First-principles data

iridium (100) surface, bare before adsorption, with 3.4 × 10¹⁴ S atoms/cm² adsorbed, 1.18 nm² cell
functional: r2SCAN+rVV10
remark: this method missed its lab check on level shifts
WF: 5.36 eV
change in surface work function compared with the surface before modification: -0.37 eV

SiH adlayer on the Rh(100) surface, 1.16 nm² cell
functional: rev-vdW-DF2
remark: a forced packing, past saturation
work function at a coverage of 14.6 per nm²: 4.18 eV